Calculations on the reaction AlO* → Al* + O* on Mo(111) with r2SCAN+rVV10//rev-vdW-DF2 (remark: this method puts whole depositions too far uphill) yield a ΔrE for separately adsorbed species of 0.01 eV. Calculations on the gas-phase dissociation ZnEt2(thf)⁻ (in loosely held pieces) → ZnEt(thf) + C2H5⁻ (thf: tetrahydrofuran) with ωB97M-V//ωB97X-D3(BJ) (remark: not checked against measurements; the ion is at best metastable; a dipole-bound anion wouldn't show in this basis) yield an energy change on dissociation at 0 K of 2.63 eV. Calculations on CH₃C(CH)NH₂(ads) → CH₃C(CH)NH(ads) + H(ads) on NiAl(110) with mixed Al/Ni termination with rev-vdW-DF2 yield a r(N···H) of the scissile bond in the transition structure of 1.37 angstrom, a magnitude of the imaginary frequency at the transition state in the rigid-slab approximation of 1052 cm^-1, a total net Bader charge of the adsorbed species in the TS geometry of -0.95 e and an E_ZPE(TS) − E_ZPE(IS) of -0.19 eV. With r2SCAN+rVV10, we obtain for the band of the bend of OH bonded to Si (mixed with the Si-O stretch of OH bonded to Si; the 3rd highest in wavenumber of 3 such; 2 modes per cell) at the reacting site after the step O-H* + SiMe3Cl → O-SiMe3* + HCl on amorphous SiO₂ surface carrying 4.1 × 10¹⁴ OH/cm² (1.5 nm² surface cell) (remark: not checked against measurements; one small patch, and a learned potential made the glass; the product may have lower forms) an integrated IR absorption intensity per cell, polarised along the surface normal of 56 km/mol. Calculations on a Ga atom (bonded to 5 O; 3.99 Å from the defect) at interstitial H (charge +1; as a hydroxyl; nearest metals Ga at 2.4 Å, In at 2.6 Å, Zn at 3.2 Å, Zn at 3.4 Å and Ga at 3.8 Å) in reduced-density amorphous InGaZnO₄ (ρ = 5.24 g cm⁻³) with DFT-r2SCAN (remark: such values missed their lab check; a learned potential made the glass; the structure isn't a minimum in HSE06) yield a ⁷¹Ga quadrupolar coupling constant C_Q of -26.9 MHz and an asymmetry parameter η of the electric field gradient tensor of 0.31. Calculations on the reaction CO* → C* + O* on Rh(111) precovered with 4.0 CHC per nm² (supercell area of 1.01 nm²) with RPBE//rev-vdW-DF2 (remark: the surface itself rearranges; the layer rearranges into a lower form than its reference; the barrier may be too high, as the path starts above the reactants' lowest state; the layer rearranges into a higher form than its reference, and a lower one may exist) yield an activation energy of the reverse reaction from the separately adsorbed products of 1.82 eV. With r2SCAN+rVV10, we obtain for the reaction Si-O + NH3 → Si-NH2 + H-O of one molecule with one Si-O bond in vitreous Si₂N₂O (in the activated complex formed at one typical bond 1.64 Å long, with 1 O and 3 N around the attacked silicon and 2 Si around the outgoing oxygen at 114° to the bond) (remark: a learned potential made the glass; the attacked bond doesn't fully break) a ν_imag (rest of the glass frozen) of 238 cm^-1, a d(Si–O) between the attacked and leaving atoms of 2.09 angstrom, a Si···N separation of the attacked centre and the guest molecule's N of 1.80 angstrom, a distance between the N of the molecule and the transferred H of 1.68 angstrom and a distance between the leaving O and the transferred H of 1.02 angstrom. Calculations on the gas-phase reaction Sn(NCO)4 → Sn(NCO)3 + NCO with r2SCAN-D4//PBE0-D3(BJ) (remark: not checked against measurements) yield a bond dissociation energy at 298 K (as an enthalpy) of 321.3 kJ mol⁻¹. With ωB97M-V//ωB97X-D3(BJ), we obtain for the gas-phase dissociation Ru(EtCp)Et(CO)2 → Ru(EtCp)Et(CO) + CO (remark: not checked against measurements) a BDE(0 K) of 1.37 eV. Calculations on the reaction Ge2H6(g) → GeH3* + GeH3* (dissociative adsorption; GeH3 goes to the Ga atom and GeH3 to the Si atom) at the two atoms of one dimer (bare Si and bare Ga) on otherwise H-terminated Si(001)-(2×1) (2.36 nm² supercell) with HSE06-D3(BJ)//r2SCAN+rVV10 with a ωB97M-V cluster correction (remark: r2SCAN+rVV10 missed its lab check on barriers) yield an activation energy with respect to the adsorbed reactant of 0.86 eV, a transition-state energy relative to the separated reactants of 0.22 eV, a backward reaction barrier of 1.32 eV and a ΔE‡_overall, largest rise from any state to a subsequent one of 0.86 eV. Calculations on Zr_Al in θ-CuAl₂ with DFT-PBEsol (remark: not checked against measurements) yield a hydrostatic strain-induced shift in formation energy at ΔV/V = -1.5% of 62 meV, a hydrostatic strain-induced shift in formation energy at ΔV/V = +1.5% of -57 meV, a change in defect formation energy at -2% biaxial strain in the (001) plane of -24 meV, a change in defect formation energy at +2% biaxial strain in the (001) plane of 47 meV, a ΔEf at -1% strain under uniaxial stress along [100] of -11 meV and a ΔEf at +1% strain under uniaxial stress along [100] of 10 meV. With ωB97X-D3(BJ), we obtain for gaseous B(OMe)⁺ (doublet, cation of: methoxoboron) a d(B–O) of 1.212 angstrom. With PBE0-D3(BJ), we obtain for the gas-phase reaction GaCl2(NHEt) → GaCl2(NH2) + C2H4 (remark: not checked against measurements) a one-step enthalpy of the transition state relative to the reactants at 298 K of 289.6 kJ mol⁻¹ and a STS − S_reactants at 298 K and 1 bar, single step of 0 J/(mol K). Calculations on the reaction Ru(EtCp)2* → Ru(EtCp)* + (EtCp)* on Ru(0001) precovered with 10.1 H per nm² (1.59 nm² cell) with optB88-vdW//rev-vdW-DF2 (remark: the same calculation in rev-vdW-DF2 missed its lab check on clean surfaces' barriers; the search may have missed a lower arrangement of the layer; the clean surface's value is doubtful; DFT didn't follow the whole path) yield a coverage-induced shift of the transition-state energy from its clean-surface value, both relative to the gas phase of 0.05 eV. Calculations on monoclinic (P21/c) Hf0.5Zr0.5O2 with Mg on 3.12% of the cation sites and compensating vacancies on 1.56% of the O sites (clamped to the polar phase's (111) plane at +3% biaxial strain, in its own lowest orientation, one quasi-random Zr16Hf15MgO63 cell) with DFT-r2SCAN (remark: not checked against measurements) yield a shortest axis of the pseudocubic unit cell of 4.998 angstrom, an intermediate edge length of the pseudocubic cell of 5.161 angstrom and a longest edge of the pseudocubic cell of 5.348 angstrom. With DFT-PBEsol, we obtain for the fcc Rh(111) / Si-terminated fluorite CoSi2(111) junction (lower crystal first, 13:7 ratio of surface cells, max. strain 1.3%, 5° between close-packed directions of adjacent crystals) (remark: the same calculation in r2SCAN missed its lab check; an idealized interface) a work of adhesion between the lower Rh and the upper CoSi₂ of 4.25 J/m². Calculations on a freestanding 1.75 nm (0001) film of MoP (space group P6̄m2, no. 187) (11-atomic-layer slab, Mo termination on both surfaces, ordered H overlayer adsorbed on the upper one at a coverage of 5.5 atoms/nm², 300 K, current ∥ [11̄00]) with DFT-r2SCAN (remark: not checked against measurements) yield a ballistic Landauer conductance per unit width at μ − EF = -0.2 eV of 12.4 G₀/nm, a ballistic Landauer conductance per unit width at μ − EF = -0.1 eV of 11.9 G₀/nm, a ballistic Landauer conductance per unit width at μ − EF = +0.1 eV of 12.6 G₀/nm and a ballistic Landauer conductance per unit width at μ − EF = +0.2 eV of 13.5 G₀/nm. Calculations on Cr(CO)₆ on the 2×1 reconstructed Si(100) surface terminated by one H per dimer atom (not dissociated, surface concentration 0.85E14 cm-2) with r2SCAN+rVV10 yield a shortest non-bonded adsorbate C to surface H distance of 2.81 angstrom. With optB88-vdW//rev-vdW-DF2, we obtain for an adlayer of atomic Si on Si-terminated tetragonal WSi2(112) (supercell area of 1.24 nm²) (remark: not checked against measurements; the surface itself rearranges) an adsorbate formation energy averaged over the layer, 7.2 nm⁻², with chemical potentials set by SiH₄(g) and H₂(g) of 0.02 eV, an adsorbate formation energy averaged over the layer, 14.5 nm⁻², with chemical potentials set by SiH₄(g) and H₂(g) of 0.06 eV and an adsorbate formation energy averaged over the layer, 16.9 nm⁻², with chemical potentials set by SiH₄(g) and H₂(g) of 0.13 eV. Calculations on Sr-doped polar orthorhombic HfO₂ (Pca2₁) with Sr on 3.12% of cation sites and charge-compensating vacancies on 1.56% of O sites ((001)-oriented film at -2% biaxial strain, single Hf₃₁SrO₆₃ special quasirandom structure, lowest unconstrained polarization-switching path found for 32 formula units) with DFT-r2SCAN (remark: not checked against measurements; the path passes a structure below both polar states) yield a ferroelectric switching energy barrier of 30.3 meV per formula unit. With r2SCAN-D4//ωB97X-D3(BJ), we obtain for loss of neutral CF₃ on electron ionization of gas-phase Te(CF₃) to leave Te⁺ and 2 free electrons (remark: not checked against measurements) a thermodynamic energy threshold E_thr at 0 K of 11.09 eV. With PBEsol (partly with r2SCAN force constants) + T-matrix and Boltzmann transport, we obtain for Ni_Ga in monoclinic Ga₂O₃ (octahedral Ga site, charge -1, 2 unpaired electrons, no free-carrier scattering, averaged over directions) (remark: the same calculation in r2SCAN missed its lab check on dopants that give free carriers; the defect's scattering is probably a little low; leaves out scattering by the defect's spin or reorientation) a defect density required to reduce the lattice thermal conductivity by 10% at room temperature of 3.8e+20 cm^-3. Calculations on the gas-phase dissociative electron attachment e⁻ + GeMe2Cl → GeMeCl + CH3⁻ with ωB97M-V//ωB97X-D3(BJ) (remark: not checked against measurements) yield a thermodynamic energy threshold E_thr at 0 K of 1.61 eV. With rev-vdW-DF2, we obtain for CHOH* dissociation to CH* + OH* on TaSi₂(101̄2)-Si a r(C···O) of the scissile bond in the transition structure of 1.96 angstrom, a magnitude of the imaginary frequency at the transition state in the rigid-slab approximation of 385 cm^-1, a total net Bader charge of the adsorbed species in the TS geometry of -1.54 e and an E_ZPE(TS) − E_ZPE(IS) of -0.06 eV.